formula & space group & system & measured & functional & remark & result \\
\hline
orthorhombic titanium tungsten boride (TiWB) & Cmcm & (150) facet & - & r2SCAN & - & work function 4.75 eV \\
Hg2Cd2ZnSe5 & I-4m2 & - & - & HSE06 & - & calculated band gap 0.78 eV \\
tetragonal As3 Se1 Zr2 & P4mm & - & - & PBEsol & - & density 7.12 g/cm³; energy above competing phases 27 meV/atom; states at Fermi level 0.22 per eV per atom \\
monoclinic YMg$_{9}$Ag$_{3}$ intermetallic & C2/m & - & - & r2SCAN & - & volume 21.1 Å³/atom \\
orthorhombic O4 S2 Sc4 Te1 & Amm2 & (102) facet & - & r2SCAN & may be polar & surface energy 0.56 J/m2 \\
monoclinic lutetium uranium oxide (Lu$_{2}$UO$_{6}$) & P2/c & - & - & r2SCAN & - & calculated band gap 1.65 eV \\
Fe3Pd & Fm-3m & - & - & PBEsol & - & mean spin polarisation of a current that phonons alone scatter 95 %; largest spin polarisation along any direction of a current that phonons alone scatter 95 %; size of the mean spin polarisation of a current that phonons alone scatter 95 %; phonon-limited resistivity at 300 K along the best direction 4.18 μΩ cm \\
M'-YTaO$_{4}$ & P2/c & - & YTaO4 (M' monoclinic, P2/c): density 7.55 g/cm³ (lightly doped phosphor) & r2SCAN & - & density 7.52 g/cm³; energy above competing phases -65 meV/atom; cohesive energy 7.44 eV/atom \\